Calculated properties

Na$_{2}$LiSn (space group P6$_{3}$/mmc) was studied in DFT-PBE, where its volume equals 27.5 A^3/atom.
Al$_{2}$Cu (space group P$\bar{3}$m1) was studied in DFT-PBEsol (remark: doubtful), where its average Fermi velocity equals 9.273 10⁵ m/s.
A (010) slab of CoNiGeSi (space group Pmn2$_{1}$) (10.6 Å film) was studied in DFT-r2SCAN, where its DOS within ~0.2 eV of E$_{F}$ equals 0.724 states/eV per atom.
A (100) slab of In$_{2}$O$_{3}$ (space group C2/m) (12.9 Å film) was studied in DFT-PBE, where its surface energy γ equals 0.50 J/m2.
A neutral missing Mo atom ($\mathrm{v_{Mo}}$) in vacancy-ordered double perovskite Cs$_{2}$MoCl$_{6}$ (36-atom cell) was studied in DFT-PBE, where its mean outward relaxation of the nearest neighbours around the defect equals 0.706 Å and its largest host-atom relaxation distance equals 0.706 Å.
A (001) film of SrLaI4 (about 9 Å thick) was studied in DFT-PBE, where its a-axis length equals 10.36 Å, its lattice parameter b equals 15.05 Å, its average nearest-neighbor distance ⟨d$_{NN}$⟩ equals 3.267 Å and its thickness excluding van der Waals radii equals 8.366 Å.
A (001) slab of ZrSi2-type HfGe$_{2}$ (9.3 Å film) was studied in DFT-r2SCAN, where its work function equals 4.30 eV.
A sheet of W2S3Se (space group Cm) (2 layers) was studied in DFT-PBE (remark: doubtful), where its CBM depth below vacuum equals 4.40 eV.
The (010) surface of Zn5S2Se2Te (space group Imm2) (8.0 Å film) was studied in DFT-PBEsol, where its CBM depth below vacuum equals 3.71 eV.
Within MACE-MPA-0 (machine-learned potential), Se replacing S ($\mathrm{Se_{S}}$) (site 2 of 2) in ordered CaHf$_{0.5}$Zr$_{0.5}$S$_{3}$ (space group R3) (1 in 18) is found to have a ΔE$_{sub}$ of 0.29 eV.
Within DFT-PBEsol, TiSiC2 (space group R3m) is found to have an a-axis length of 3.173 Å and a cell length c of 16.00 Å.
Within DFT (LDA), a free-standing 2D crystal of SnPS$_{3}$ (space group R$\bar{3}$) (1 layer) is found to have a CBM effective mass of 0.81 m_0.